Simulation summary

We ran r2SCAN meta-GGA on Hf4SnSi (P4/mcc) and found that its absorption of a small sphere in water (400 to 700 nm) is 15 μm²/μm³ and its absorption of a small sphere in water (700 to 1350 nm) is 5.6 μm²/μm³.

We ran r2SCAN+rVV10 on NbS2 (R-3m) and found that its absorption of a small sphere in water (400 to 700 nm) is 22 μm²/μm³ and its absorption of a small sphere in water (700 to 1350 nm) is 7.5 μm²/μm³.

When Zr2IrZn6 (P-3m1) is calculated with r2SCAN meta-GGA, the absorption of a small sphere in water (400 to 700 nm) is 14 μm²/μm³ and the absorption of a small sphere in water (700 to 1350 nm) is 4.8 μm²/μm³.

We ran r2SCAN meta-GGA on CuAu4Ge (C2/m) and found that its absorption of a small sphere in water (400 to 700 nm) is 17 μm²/μm³ and its absorption of a small sphere in water (700 to 1350 nm) is 3.3 μm²/μm³.

We ran r2SCAN meta-GGA on La2Mg4RhAg (Amm2) and found that its absorption of a small sphere in water (400 to 700 nm) is 21 μm²/μm³ and its absorption of a small sphere in water (700 to 1350 nm) is 5.5 μm²/μm³.

When Mg7In5 (C2/m) is calculated with r2SCAN meta-GGA, the absorption of a small sphere in water (400 to 700 nm) is 4.9 μm²/μm³ and the absorption of a small sphere in water (700 to 1350 nm) is 1.3 μm²/μm³.

We ran r2SCAN+rVV10 on Y9C4OI8 (Pmmn) and found that its absorption of a small sphere in water (400 to 700 nm) is 7.6 μm²/μm³ and its absorption of a small sphere in water (700 to 1350 nm) is 2.2 μm²/μm³.

We ran r2SCAN meta-GGA on Li2NiSi3 (P63/mmc) and found that its absorption of a small sphere in water (400 to 700 nm) is 11 μm²/μm³ and its absorption of a small sphere in water (700 to 1350 nm) is 2.8 μm²/μm³.

We ran r2SCAN meta-GGA on Ag5Sn3 (Cmcm) and found that its absorption of a small sphere in water (400 to 700 nm) is 12 μm²/μm³ and its absorption of a small sphere in water (700 to 1350 nm) is 2.6 μm²/μm³.

When Sr4Mg3Al5 (P63/mmc) is calculated with r2SCAN meta-GGA, the absorption of a small sphere in water (400 to 700 nm) is 18 μm²/μm³ and the absorption of a small sphere in water (700 to 1350 nm) is 4.2 μm²/μm³.

We ran r2SCAN meta-GGA on YCo2Al10 (Cmcm) and found that its absorption of a small sphere in water (400 to 700 nm) is 9.6 μm²/μm³ and its absorption of a small sphere in water (700 to 1350 nm) is 3.3 μm²/μm³.

When Pd12Bi3Sb (P4/mmm) is calculated with r2SCAN meta-GGA, the absorption of a small sphere in water (400 to 700 nm) is 13 μm²/μm³ and the absorption of a small sphere in water (700 to 1350 nm) is 4.1 μm²/μm³.

We ran r2SCAN meta-GGA on TiIrCuGa (F-43m) and found that its absorption of a small sphere in water (400 to 700 nm) is 11 μm²/μm³ and its absorption of a small sphere in water (700 to 1350 nm) is 3.8 μm²/μm³.

We ran r2SCAN meta-GGA on Fe (P63/mmc) and found that its absorption of a small sphere in water (400 to 700 nm) is 15 μm²/μm³ and its absorption of a small sphere in water (700 to 1350 nm) is 5.6 μm²/μm³.

We ran r2SCAN meta-GGA on TaNbFe2 (Fm-3m) and found that its absorption of a small sphere in water (400 to 700 nm) is 11 μm²/μm³ and its absorption of a small sphere in water (700 to 1350 nm) is 4.4 μm²/μm³.

When FeNiAu2 (P4mm) is calculated with r2SCAN meta-GGA, the absorption of a small sphere in water (400 to 700 nm) is 19 μm²/μm³ and the absorption of a small sphere in water (700 to 1350 nm) is 4.3 μm²/μm³.